Calculated properties

r²SCAN+D3(BJ) predicts that LiBe2Ge2 (P4/nmm) (remark: doubtful) has a DOS within ~0.2 eV of E_F of 0.194 states/eV per atom.

r2SCAN predicts that SiSn (F-43m) has a V/N of 27.2 A^3/atom.

MACE-MPA-0 (machine-learned potential) gives NiLa2SiO6 (#123) (P = 6 GPa) (remark: not the ground state) a V/N of 11.0 A^3/atom.

r2SCAN gives Al3Ga4As7 (#8) (Cm ordering, 43% unlike pairs) a formation energy from the elements of -0.53 eV/atom.